Computed values

Calculations on AgAu<sub>5</sub>Cu (Imm2, #44) with PBEsol (remark: doubtful: the cell and its end members may not have kept one structure) yield a mixing enthalpy with respect to Immm Ag<sub>6</sub>Cu and Immm Au<sub>6</sub>Cu of -13.76 meV/atom.